First-principles data

SrV2F6 (space group Fddd), ion: Sr, by: vacancy, directions: 1; a learned potential (on structures that it relaxed and DFT didn't); MLIP energy barrier for strontium migration via the vacancy mechanism: 1.15 eV